Calculated properties

Compound & Space group & System & Theory & Remark & Energy of formation [eV] \\
\hline
tetragonal intermetallic Sc4Ru3Pd & P4/mmm, No. 123 & neutral palladium-site vacancy (V_{Pd}), 32-atom simulation cell, with respect to the elemental phases & DFT-PBEsol & - & 2.38 \\
rhombohedral GaB4P5 & R3m, No. 160 & neutral hydrogen interstitial (H_{i}), 30-atom simulation cell, with respect to the elemental phases & DFT-r2SCAN & - & 1.93 \\
triclinic Zn3Cd3S4Se2 & P1, No. 1 & neutral selenium antisite on the sulfur site (Se_{S}) (site 1 of 2), 36-atom simulation cell, with respect to the elemental phases & DFT-PBEsol & - & 0.26 \\
cubic zirconium ruthenium germanide Zr4Ru7Ge6 & Im-3m, No. 229 & neutral ruthenium antisite on the germanium site (Ru_{Ge}), 34-atom simulation cell, with respect to the elemental phases & DFT-PBEsol & - & 1.78 \\
cubic intermetallic MgYScAl & F-43m, No. 216 & neutral magnesium-site vacancy (V_{Mg}), 32-atom simulation cell, with respect to the elemental phases & DFT-HSE06 & doubtful: it includes the strain energy of another functional's geometry & 0.82 \\
Ca5Se4Te & I4/m & neutral Ca vacancy (next to 4 Se and 2 Te), 30-atom cell, from the pure elements & r2SCAN+rVV10 & - & 6.74 \\
tetragonal niobium telluride Nb2Te & P4/nmm, No. 129 & neutral hydrogen interstitial (H_{i}), 24-atom cell, Te-rich growth conditions & HSE06+D3(BJ) & doubtful: it includes the strain energy of another functional's geometry & -0.48 \\
Co5NiAg2 & Cm & neutral Co vacancy (site 1 of 5), 24-atom cell, from the pure elements & DFT-r2SCAN & doubtful: it includes the strain energy of another functional's geometry & 0.65 \\
monoclinic intermetallic ScRh6Ga5 & C2/m, No. 12 & neutral rhodium-site vacancy (V_{Rh}) (next to 7 Ga, 6 Rh and 1 Sc), 36-atom simulation cell, with respect to the elemental phases & DFT-HSE06 & doubtful: it includes the strain energy of another functional's geometry & 1.93 \\
orthorhombic indium gallium antimonide InGaSb2 & C222, No. 21 & neutral gallium-site vacancy (V_{Ga}) (site 2 of 2), 36-atom simulation cell, with respect to the elemental phases & DFT-r2SCAN & - & 0.32 \\
orthorhombic intermetallic Pd14CuBi & Amm2, No. 38 & neutral palladium-site vacancy (V_{Pd}) (site 5 of 7), 32-atom simulation cell, with respect to the elemental phases & r2SCAN+SOC & doubtful: it includes the strain energy of another functional's geometry & 1.33 \\
trigonal magnesium cadmium zinc oxide MgCdZn4O6 & P3, No. 143 & neutral zinc-site vacancy (V_{Zn}) (site 2 of 2), 36-atom simulation cell, with respect to the elemental phases & DFT-PBEsol & - & 6.10 \\
orthorhombic intermetallic Y2In5Sn & Pbam, No. 55 & neutral oxygen interstitial (O_{i}), 32-atom simulation cell, with respect to the elemental phases & DFT-r2SCAN & - & -2.39 \\
tetragonal lanthanum silver oxide La4Ag2O & I4/mmm, No. 139 & neutral lanthanum antisite on the silver site (La_{Ag}), 35-atom simulation cell, with respect to the elemental phases & PET-MAD-S 1.6 (machine-learned potential) & - & 1.32 \\
Nb2Mo4IrAl & Pm & neutral Ir-on-Nb antisite (site 1 of 2), 32-atom cell, from the pure elements & mBEEF & doubtful: it includes the strain energy of another functional's geometry & -0.09 \\
monoclinic Zr8C3N4 & C2/m, No. 12 & neutral zirconium-site vacancy (V_{Zr}) (next to 3 C and 3 N), 30-atom simulation cell, with respect to the elemental phases & r2SCAN-L & doubtful: it includes the strain energy of another functional's geometry & 5.96 \\
tetragonal magnesium cadmium zinc selenide Mg2CdZn2Se5 & I-4m2, No. 119 & neutral magnesium-site vacancy (V_{Mg}), 30-atom simulation cell, with respect to the elemental phases & MACE-MPA-0 (machine-learned potential) & - & 3.72 \\
orthorhombic intermetallic Nb14WPt & Cmmm, No. 65 & neutral niobium-site vacancy (V_{Nb}) (site 2 of 6), 32-atom simulation cell, with respect to the elemental phases & PET-OMAD-S (machine-learned potential) & - & 2.64 \\
rhombohedral AuBa2O2I & R-3m, No. 166 & neutral iodine antisite on the gold site (I_{Au}), 24-atom simulation cell, with respect to the elemental phases & SevenNet-0 (machine-learned potential) & - & -0.38 \\
Al2C & P63/mmc & neutral Al-on-C antisite, 54-atom cell, C-rich & MACE-MPA-0 (machine-learned potential) & - & 3.85 \\
cubic intermetallic ZrV4W & F-43m, No. 216 & neutral zirconium-site vacancy (v_{Zr}), 24-atom simulation cell, with respect to the elemental phases & optB86b-vdW & doubtful: it includes the strain energy of another functional's geometry & 5.41 \\
trigonal CrLaP2O8 & P-3, No. 147 & neutral oxygen-site vacancy (V_{O}) (3-fold site), 36-atom simulation cell, with respect to the elemental phases & optB88-vdW & doubtful: it includes the strain energy of another functional's geometry & 4.23 \\
TaSi3C4 & Amm2 & neutral Ta vacancy, 32-atom cell, from the pure elements & SOGGA & doubtful: it includes the strain energy of another functional's geometry & 3.01 \\
rhombohedral intermetallic Mg2Co3Ga & R-3m, No. 166 & neutral gallium antisite on the cobalt site (Ga_{Co}), 24-atom simulation cell, with respect to the elemental phases & DFT-HSE06 & doubtful: it includes the strain energy of another functional's geometry & 0.28 \\
LaScSn6 & P4/mmm & neutral La vacancy, 32-atom cell, from the pure elements & SG4 & doubtful: it includes the strain energy of another functional's geometry & 2.89 \\
Ga3PAsSb & P1 & neutral Cu interstitial, 24-atom cell, from the pure elements & PET-MAD-S 1.6 (machine-learned potential) & - & 1.51 \\
trigonal GaIn7Se6S2 & P3m1, No. 156 & neutral sulfur self-interstitial (S_{i}), 48-atom simulation cell, with respect to the elemental phases & PET-OMat-S+D3(BJ) (machine-learned potential) & - & 0.81 \\
rhombohedral magnesium cadmium zinc oxide MgCd3Zn2O6 & R3, No. 146 & neutral cadmium-site vacancy (V_{Cd}), 24-atom simulation cell, with respect to the elemental phases & r2SCAN+D4 & - & 5.55 \\
tetragonal intermetallic NbPd14Al & P4/mmm, No. 123 & neutral palladium-site vacancy (V_{Pd}) (site 2 of 5), 32-atom simulation cell, with respect to the elemental phases & DFT-PBEsol & - & 1.47 \\
ZrIr2Zn & Fm-3m & neutral Zn-on-Ir antisite, 32-atom cell, from the pure elements & PET-MAD-S 1.6 (machine-learned potential) & - & 0.71 \\
triclinic hafnium tantalum platinum sulfide HfTa2Pt2S10 & P-1, No. 2 & neutral platinum self-interstitial (Pt_{i}), 30-atom simulation cell, with respect to the elemental phases & r2SCAN+D3(BJ)+SOC & doubtful: it includes the strain energy of another functional's geometry & 0.95 \\
monoclinic lithium osmium chloride LiOsCl6 & C2/m, No. 12 & neutral chlorine antisite on the lithium site (Cl_{Li}), 32-atom simulation cell, with respect to the elemental phases & rVV10 & - & 4.37 \\